Relaxed structures from a DFT study of Ge on C's site at the Frank partial of interstitial type in C (Fd-3m)

They can include metastable forms and reference structures, such as a clean host or a free molecule. Learned potentials proposed many of the starting structures, and made any amorphous part.

The defect in the dipole's cell (C623Ge), relaxed in r2SCAN:
624
Lattice="13.1884 -13.3421 0.0001 13.2961 13.3421 0.0001 0 0 10.0687" pbc="T T T"
C 16.676 -8.154 0.004
C 16.703 -6.628 0.03
C 12.286 -6.462 0.006
C 9.335 -6.063 0
C 13.76 -5.963 0.022
C 9.315 -4.501 0.026
C 13.768 -4.426 0.05
C 10.792 -3.914 0.045
C 15.309 3.929 0.045
C 12.332 4.427 0.049
C 16.788 4.52 0.025
C 12.344 5.968 0.022
C 16.776 6.086 0
C 13.82 6.472 0.007
C 9.404 6.629 0.03
C 9.432 8.157 0.005
C 18.185 -6.256 0.053
C 18.209 -4.695 0.071
C 19.687 -4.33 0.075
C 15.258 -3.963 0.067
C 19.743 -2.759 0.094
C 15.275 -2.406 0.098
C 10.782 -2.345 0.079
C 16.764 -1.954 0.13
C 7.78 -1.942 0.083
C 12.288 -1.818 0.088
C 12.3 -0.251 0.114
C 13.804 0.255 0.115
C 13.813 1.825 0.087
Ge 18.402 1.839 0.078
C 9.316 1.924 0.127
C 10.816 2.391 0.098
C 15.316 2.359 0.078
C 6.37 2.743 0.092
C 10.838 3.957 0.067
C 6.423 4.323 0.072
C 7.897 4.691 0.07
C 7.922 6.254 0.053
C 16.764 -0.368 0.203
C 9.325 0.306 0.192
C 7.85 -0.163 0.294
C 18.256 -0.043 0.332
C 5.331 -0.901 1.007
C 20.776 0.918 1.015
C 23.574 -1.251 1.144
C 3.877 -0.721 1.072
C 22.24 -0.706 1.096
C 3.868 0.714 1.094
C 22.23 0.732 1.074
C 2.533 1.26 1.143
C 12.998 -12.576 1.157
C 15.851 -10.584 1.204
C 11.595 -10.527 1.189
C 13.014 -10.007 1.204
C 8.651 -8.686 1.219
C 13.018 -8.493 1.232
C 10.101 -8.062 1.231
C 14.478 -8.013 1.248
C 7.14 -6.297 1.24
C 7.117 -4.745 1.244
C 4.12 -3.134 1.189
C 21.951 -3.111 1.226
C 23.446 -2.751 1.206
C 5.549 -2.388 1.181
C 24.914 1.278 1.151
C 20.621 2.434 1.188
C 4.158 3.115 1.224
C 22.023 3.155 1.203
C 19.003 4.77 1.244
C 18.974 6.322 1.24
C 11.63 8.02 1.248
C 16.013 8.082 1.23
C 13.09 8.503 1.233
C 17.471 8.711 1.217
C 13.097 10.017 1.204
C 14.519 10.539 1.189
C 14.49 12.074 1.151
C 13.109 12.586 1.157
C 17.396 -8.727 1.261
C 18.912 -6.854 1.313
C 10.078 -6.532 1.255
C 14.493 -6.492 1.276
C 15.977 -6.062 1.294
C 11.546 -5.962 1.271
C 20.412 -4.94 1.312
C 15.996 -4.515 1.321
C 11.538 -4.416 1.299
C 17.485 -4.102 1.341
C 8.567 -4.033 1.289
C 13.028 -3.898 1.314
C 8.534 -2.417 1.331
C 13.033 -2.343 1.342
C 10.033 -1.831 1.348
C 13.064 2.347 1.343
C 13.072 3.904 1.314
C 8.618 4.094 1.338
C 17.521 4.065 1.312
C 14.564 4.429 1.299
C 10.105 4.512 1.32
C 5.698 4.935 1.31
C 14.561 5.976 1.271
C 10.128 6.062 1.293
C 11.612 6.497 1.276
C 16.032 6.553 1.255
C 7.197 6.85 1.313
C 8.713 8.729 1.262
C 17.517 -2.52 1.382
C 19.024 -2.127 1.442
C 14.538 -1.85 1.36
C 14.545 -0.274 1.386
C 10.059 -0.234 1.412
C 16.041 0.225 1.422
C 11.555 0.275 1.382
C 11.558 1.849 1.358
C 16.037 1.846 1.381
C 7.085 2.096 1.422
C 8.581 2.501 1.376
C 17.466 2.482 1.484
C 18.985 -0.511 1.681
C 7.12 0.435 1.665
C 5.732 -0.067 2.156
C 20.37 0.066 2.155
C 21.47 -1.042 2.344
C 4.637 1.048 2.342
C 13.673 -12.064 2.419
C 3.355 -2.727 2.434
C 3.25 -1.241 2.362
C 1.86 -0.752 2.396
C 24.252 -0.748 2.405
C 1.855 0.757 2.404
C 24.247 0.762 2.397
C 22.859 1.254 2.365
C 22.773 2.744 2.441
C 12.434 12.073 2.42
C 13.717 -10.526 2.457
C 10.88 -10.031 2.458
C 15.159 -10.046 2.469
C 10.845 -8.526 2.484
C 15.195 -8.547 2.501
C 16.677 -8.154 2.522
C 12.292 -7.986 2.497
C 7.872 -6.734 2.499
C 16.703 -6.628 2.548
C 12.287 -6.461 2.524
C 9.333 -6.068 2.518
C 13.762 -5.961 2.54
C 9.313 -4.503 2.544
C 6.38 -4.315 2.49
C 6.321 -2.759 2.477
C 21.244 -2.518 2.479
C 4.865 2.519 2.477
C 19.798 2.796 2.478
C 19.736 4.344 2.491
C 21.196 5.073 2.484
C 12.343 5.968 2.54
C 16.771 6.097 2.524
C 13.819 6.473 2.524
C 9.403 6.629 2.548
C 18.239 6.759 2.499
C 13.818 7.998 2.497
C 9.432 8.157 2.523
C 18.216 8.294 2.484
C 15.267 8.542 2.483
C 10.913 8.554 2.502
C 15.239 10.045 2.453
C 10.95 10.054 2.47
C 12.393 10.535 2.457
C 18.185 -6.257 2.571
C 18.21 -4.696 2.59
C 13.77 -4.422 2.568
C 19.687 -4.332 2.595
C 15.264 -3.956 2.586
C 10.791 -3.916 2.563
C 19.741 -2.763 2.618
C 15.283 -2.392 2.618
C 10.78 -2.346 2.596
C 7.78 -1.942 2.6
C 16.782 -1.932 2.649
C 12.286 -1.819 2.605
C 12.297 -0.252 2.632
C 13.799 0.254 2.634
C 13.8 1.824 2.614
C 9.316 1.924 2.644
C 18.302 1.976 2.644
C 10.815 2.391 2.615
C 15.29 2.351 2.612
C 6.37 2.743 2.609
C 15.304 3.931 2.568
C 10.837 3.957 2.584
C 6.423 4.323 2.589
C 12.331 4.427 2.567
C 16.786 4.544 2.554
C 7.897 4.691 2.587
C 7.923 6.253 2.57
C 16.775 -0.315 2.717
C 9.325 0.306 2.709
C 7.85 -0.163 2.812
C 18.252 0.134 2.821
C 5.331 -0.901 3.524
C 20.77 0.912 3.525
C 3.877 -0.721 3.589
C 22.238 -0.705 3.613
C 3.868 0.714 3.611
C 22.227 0.733 3.59
C 12.998 -12.576 3.674
C 15.852 -10.584 3.722
C 11.596 -10.527 3.708
C 13.015 -10.007 3.722
C 8.642 -8.693 3.734
C 13.019 -8.492 3.75
C 10.097 -8.065 3.747
C 4.12 -3.132 3.706
C 21.95 -3.11 3.743
C 23.445 -2.751 3.723
C 5.549 -2.387 3.699
C 23.573 -1.251 3.662
C 2.534 1.26 3.66
C 24.914 1.279 3.669
C 20.562 2.406 3.697
C 4.158 3.114 3.741
C 21.996 3.15 3.706
C 16.012 8.086 3.748
C 13.09 8.503 3.75
C 17.471 8.713 3.734
C 13.097 10.018 3.721
C 14.518 10.54 3.706
C 14.49 12.075 3.668
C 13.109 12.586 3.674
C 17.396 -8.727 3.778
C 14.479 -8.012 3.765
C 18.912 -6.854 3.83
C 10.076 -6.534 3.772
C 14.494 -6.491 3.793
C 7.137 -6.299 3.757
C 15.978 -6.06 3.811
C 11.545 -5.963 3.788
C 20.411 -4.94 3.83
C 7.116 -4.745 3.76
C 15.999 -4.511 3.838
C 11.537 -4.417 3.816
C 8.566 -4.033 3.806
C 13.029 -3.897 3.831
C 8.534 -2.417 3.848
C 13.07 3.904 3.832
C 17.539 4.061 3.811
C 14.562 4.43 3.817
C 10.105 4.512 3.837
C 18.994 4.771 3.761
C 5.698 4.935 3.827
C 14.559 5.978 3.789
C 10.128 6.063 3.811
C 18.974 6.324 3.757
C 11.612 6.498 3.793
C 16.03 6.559 3.774
C 7.197 6.85 3.831
C 11.63 8.02 3.765
C 8.712 8.729 3.779
C 17.488 -4.096 3.857
C 17.522 -2.505 3.897
C 13.034 -2.342 3.859
C 19.021 -2.104 3.945
C 10.033 -1.832 3.865
C 14.541 -1.846 3.876
C 14.545 -0.272 3.901
C 10.058 -0.234 3.93
C 16.041 0.235 3.934
C 11.553 0.275 3.9
C 11.554 1.849 3.877
C 16.062 1.837 3.873
C 7.085 2.095 3.939
C 13.057 2.347 3.862
C 17.572 2.43 3.876
C 8.58 2.501 3.893
C 8.617 4.094 3.855
C 18.982 -0.438 4.186
C 7.12 0.435 4.182
C 5.732 -0.067 4.673
C 20.37 0.076 4.674
C 13.674 -12.064 4.936
C 3.25 -1.241 4.879
C 21.467 -1.039 4.861
C 1.86 -0.752 4.913
C 24.251 -0.747 4.922
C 1.856 0.757 4.921
C 24.246 0.763 4.914
C 4.637 1.048 4.859
C 22.856 1.254 4.879
C 22.757 2.742 4.95
C 12.433 12.074 4.937
C 13.718 -10.526 4.973
C 10.873 -10.031 4.969
C 15.16 -10.046 4.986
C 10.843 -8.527 4.999
C 15.196 -8.547 5.018
C 16.677 -8.154 5.039
C 12.291 -7.986 5.013
C 7.871 -6.736 5.014
C 12.287 -6.46 5.041
C 9.332 -6.069 5.034
C 6.38 -4.315 5.006
C 6.321 -2.759 4.994
C 3.354 -2.727 4.951
C 21.242 -2.514 4.996
C 4.865 2.519 4.994
C 19.79 2.781 4.991
C 19.732 4.34 5.004
C 21.193 5.07 4.999
C 16.774 6.093 5.034
C 13.818 6.474 5.041
C 18.239 6.76 5.014
C 13.817 7.999 5.014
C 9.431 8.158 5.04
C 18.215 8.295 5
C 15.266 8.545 5
C 10.913 8.554 5.019
C 15.239 10.047 4.971
C 10.95 10.054 4.987
C 12.393 10.536 4.974
C 16.704 -6.627 5.065
C 18.186 -6.255 5.087
C 13.763 -5.96 5.057
C 18.21 -4.692 5.105
C 9.313 -4.504 5.06
C 13.771 -4.42 5.084
C 19.685 -4.326 5.108
C 15.266 -3.953 5.102
C 10.791 -3.916 5.08
C 19.737 -2.746 5.13
C 15.285 -2.389 5.133
C 10.78 -2.346 5.113
C 7.779 -1.942 5.117
C 12.287 -1.818 5.122
C 12.297 -0.251 5.149
C 13.8 0.255 5.149
C 13.807 1.824 5.122
C 18.324 1.965 5.114
C 10.812 2.391 5.132
C 15.315 2.353 5.114
C 6.369 2.743 5.126
C 15.311 3.929 5.079
C 10.836 3.957 5.101
C 6.423 4.323 5.107
C 12.329 4.428 5.084
C 16.792 4.529 5.059
C 7.897 4.69 5.104
C 12.342 5.969 5.057
C 7.922 6.253 5.087
C 9.403 6.629 5.065
C 16.786 -1.925 5.164
C 16.776 -0.305 5.228
C 9.324 0.306 5.226
C 9.314 1.924 5.162
C 7.85 -0.163 5.329
C 18.251 0.161 5.332
C 5.331 -0.901 6.041
C 20.772 0.916 6.041
C 3.877 -0.721 6.106
C 22.236 -0.704 6.13
C 3.868 0.714 6.128
C 22.228 0.734 6.107
C 12.998 -12.576 6.191
C 15.852 -10.584 6.239
C 11.596 -10.527 6.22
C 13.015 -10.007 6.236
C 8.642 -8.692 6.248
C 4.119 -3.132 6.223
C 23.445 -2.75 6.24
C 5.549 -2.387 6.216
C 23.572 -1.25 6.178
C 2.534 1.26 6.177
C 24.914 1.279 6.184
C 20.563 2.409 6.211
C 21.996 3.152 6.219
C 13.097 10.018 6.238
C 14.518 10.54 6.224
C 14.49 12.075 6.185
C 13.109 12.586 6.191
C 17.396 -8.727 6.295
C 13.02 -8.492 6.266
C 10.098 -8.064 6.262
C 14.479 -8.012 6.281
C 18.912 -6.853 6.347
C 10.076 -6.534 6.288
C 14.494 -6.491 6.31
C 7.137 -6.298 6.273
C 15.978 -6.059 6.328
C 11.545 -5.963 6.304
C 20.411 -4.938 6.345
C 7.116 -4.745 6.277
C 11.538 -4.416 6.332
C 8.566 -4.033 6.322
C 13.029 -3.896 6.348
C 21.95 -3.109 6.26
C 17.574 2.438 6.333
C 4.158 3.115 6.258
C 13.07 3.904 6.346
C 17.539 4.063 6.314
C 14.562 4.431 6.33
C 18.995 4.772 6.273
C 5.698 4.935 6.344
C 14.559 5.978 6.303
C 10.128 6.063 6.328
C 18.974 6.325 6.271
C 11.612 6.498 6.31
C 16.03 6.559 6.285
C 7.196 6.851 6.347
C 11.63 8.02 6.283
C 16.012 8.086 6.262
C 13.09 8.503 6.267
C 8.712 8.73 6.296
C 17.471 8.714 6.251
C 15.999 -4.51 6.354
C 17.488 -4.096 6.373
C 17.523 -2.504 6.411
C 8.534 -2.417 6.365
C 13.034 -2.341 6.376
C 10.033 -1.831 6.382
C 14.541 -1.846 6.392
C 14.545 -0.271 6.416
C 10.058 -0.234 6.447
C 16.041 0.236 6.446
C 11.553 0.275 6.416
C 11.554 1.849 6.39
C 16.062 1.839 6.375
C 13.057 2.347 6.372
C 8.58 2.501 6.41
C 8.617 4.094 6.372
C 10.105 4.512 6.354
C 19.023 -2.102 6.456
C 7.085 2.095 6.456
C 18.982 -0.437 6.699
C 7.12 0.435 6.699
C 5.732 -0.067 7.19
C 20.37 0.081 7.191
C 3.25 -1.241 7.396
C 21.467 -1.039 7.378
C 1.86 -0.752 7.431
C 24.252 -0.747 7.438
C 1.855 0.757 7.438
C 24.247 0.762 7.431
C 4.637 1.048 7.377
C 22.859 1.255 7.395
C 13.673 -12.064 7.453
C 13.717 -10.526 7.49
C 10.881 -10.03 7.481
C 15.159 -10.046 7.503
C 10.846 -8.526 7.514
C 15.195 -8.547 7.535
C 12.292 -7.985 7.529
C 7.873 -6.733 7.53
C 6.38 -4.315 7.523
C 6.321 -2.759 7.511
C 3.355 -2.727 7.468
C 21.243 -2.515 7.512
C 4.865 2.519 7.511
C 22.774 2.745 7.458
C 19.801 2.797 7.503
C 19.737 4.347 7.517
C 21.197 5.075 7.514
C 16.771 6.098 7.543
C 18.239 6.761 7.529
C 13.818 7.998 7.531
C 18.215 8.295 7.517
C 15.267 8.542 7.517
C 10.913 8.554 7.536
C 15.239 10.045 7.488
C 10.95 10.054 7.504
C 12.393 10.535 7.491
C 12.434 12.073 7.453
C 16.677 -8.154 7.556
C 16.703 -6.628 7.582
C 12.287 -6.46 7.557
C 18.185 -6.256 7.604
C 9.333 -6.067 7.551
C 13.762 -5.961 7.573
C 18.21 -4.694 7.621
C 9.313 -4.503 7.577
C 13.77 -4.421 7.601
C 19.686 -4.328 7.622
C 15.264 -3.956 7.618
C 10.791 -3.915 7.597
C 19.739 -2.754 7.642
C 15.283 -2.392 7.649
C 10.781 -2.346 7.63
C 7.78 -1.942 7.634
C 12.287 -1.818 7.639
C 13.8 1.825 7.63
C 18.309 1.997 7.58
C 10.815 2.391 7.649
C 15.291 2.353 7.615
C 6.369 2.743 7.643
C 15.304 3.933 7.59
C 10.837 3.957 7.618
C 6.423 4.323 7.624
C 12.331 4.427 7.601
C 16.786 4.546 7.563
C 7.897 4.691 7.621
C 12.343 5.968 7.574
C 7.922 6.254 7.604
C 13.819 6.473 7.558
C 9.403 6.63 7.582
C 9.431 8.158 7.557
C 16.784 -1.932 7.678
C 12.298 -0.252 7.665
C 16.773 -0.315 7.741
C 9.325 0.306 7.743
C 13.8 0.255 7.664
C 9.316 1.924 7.679
C 7.85 -0.163 7.846
C 18.242 0.13 7.844
C 5.331 -0.901 8.558
C 3.877 -0.721 8.624
C 22.24 -0.705 8.645
C 3.868 0.714 8.645
C 22.231 0.732 8.625
C 20.776 0.92 8.557
C 12.998 -12.576 8.708
C 11.595 -10.527 8.738
C 4.12 -3.133 8.74
C 5.549 -2.388 8.733
C 23.574 -1.251 8.695
C 2.533 1.26 8.694
C 24.914 1.279 8.702
C 20.623 2.438 8.709
C 17.474 2.498 8.727
C 22.024 3.157 8.718
C 14.519 10.539 8.741
C 14.49 12.074 8.702
C 13.109 12.586 8.708
C 15.851 -10.584 8.756
C 13.014 -10.007 8.754
C 8.653 -8.685 8.762
C 17.396 -8.727 8.812
C 13.019 -8.493 8.783
C 10.101 -8.062 8.778
C 14.478 -8.013 8.799
C 10.078 -6.532 8.805
C 14.493 -6.492 8.827
C 7.139 -6.296 8.79
C 15.977 -6.061 8.845
C 11.546 -5.962 8.821
C 7.117 -4.744 8.794
C 11.538 -4.416 8.849
C 8.567 -4.032 8.84
C 21.951 -3.11 8.777
C 23.446 -2.751 8.757
C 4.158 3.114 8.775
C 17.521 4.071 8.812
C 14.564 4.429 8.848
C 19.002 4.775 8.787
C 14.561 5.976 8.821
C 10.128 6.062 8.845
C 18.974 6.324 8.788
C 11.612 6.497 8.827
C 16.032 6.553 8.805
C 11.63 8.02 8.8
C 16.013 8.082 8.782
C 13.09 8.503 8.784
C 8.713 8.729 8.813
C 17.471 8.712 8.768
C 13.097 10.017 8.755
C 18.912 -6.853 8.864
C 20.411 -4.938 8.862
C 15.997 -4.514 8.871
C 17.486 -4.1 8.889
C 13.028 -3.898 8.865
C 17.52 -2.516 8.926
C 8.534 -2.417 8.882
C 13.034 -2.342 8.892
C 10.034 -1.831 8.899
C 14.54 -1.85 8.909
C 14.547 -0.273 8.934
C 11.555 0.275 8.934
C 11.558 1.849 8.909
C 16.038 1.852 8.864
C 13.064 2.347 8.891
C 8.581 2.501 8.927
C 13.072 3.904 8.864
C 8.618 4.094 8.889
C 10.105 4.512 8.871
C 5.698 4.935 8.861
C 7.196 6.851 8.864
C 19.032 -2.125 8.963
C 10.059 -0.234 8.964
C 16.044 0.228 8.961
C 7.085 2.096 8.973
C 18.998 -0.518 9.212
C 7.12 0.435 9.217
C 5.732 -0.067 9.708
C 20.372 0.062 9.699
C 3.25 -1.241 9.913
C 21.474 -1.041 9.895
C 1.86 -0.752 9.948
C 24.247 0.762 9.948
C 4.637 1.048 9.894
C 22.858 1.255 9.914
C 13.673 -12.064 9.97
C 13.716 -10.526 10.008
C 10.877 -10.031 10.003
C 15.158 -10.046 10.021
C 10.845 -8.526 10.033
C 12.291 -7.986 10.048
C 7.882 -6.725 10.049
C 6.38 -4.316 10.041
C 6.321 -2.759 10.028
C 3.355 -2.728 9.986
C 21.245 -2.517 10.03
C 24.252 -0.747 9.956
C 1.855 0.757 9.955
C 4.864 2.519 10.028
C 22.769 2.744 9.983
C 19.96 2.882 10.003
C 19.776 4.377 10.034
C 21.208 5.093 10.033
C 18.24 6.756 10.049
C 13.818 7.997 10.048
C 18.216 8.292 10.035
C 15.268 8.542 10.034
C 15.24 10.045 10.005
C 10.951 10.054 10.021
C 12.393 10.535 10.008
C 12.434 12.073 9.971
C 15.195 -8.547 10.052
C 10.913 8.554 10.053
